Calculated properties

Crystal & Symmetry & Case & Theory & Remark & Result \\
\hline
hexagonal Ti5Si3 & P63/mcm & solute Sb atoms, Δμi ≤ 0 and vacancy E_f ≥ 0 as the only bounds on the rich limits, no limits from other compounds & PBEsol on r2SCAN geometries & the same calculation in r2SCAN missed its lab check; this route is in doubt & equilibrium activation energy for diffusion by the Ti vacancy mechanism, relative to its most stable site (Ti-rich limit) 8.79 eV; activation energy for Ti-vacancy-mediated diffusion at equilibrium under Si-rich conditions, referenced to the most stable site 4.49 eV \\
orthorhombic TiSi2 & Cmcm & solute W atoms, Δμi ≤ 0 and vacancy E_f ≥ 0 as the only bounds on the rich limits, no limits from other compounds & r2SCAN & this method missed its lab check; this route is in doubt & equilibrium activation energy for diffusion by the Ti vacancy mechanism, relative to its most stable site (Ti-rich limit) 8.47 eV; activation energy for Ti-vacancy-mediated diffusion at equilibrium under Si-rich conditions, referenced to the most stable site 6.46 eV \\
tetragonal Ti2N & P42/mnm & solute Bi atoms, Δμi ≤ 0 and vacancy E_f ≥ 0 as the only bounds on the rich limits, no limits from other compounds & PBEsol on r2SCAN geometries & the same calculation in r2SCAN missed its lab check; this route is in doubt & equilibrium activation energy for diffusion by the Ti vacancy mechanism, relative to its most stable site (Ti-rich limit) 4.34 eV; activation energy for Ti-vacancy-mediated diffusion at equilibrium under N-rich conditions, referenced to the most stable site 2.14 eV \\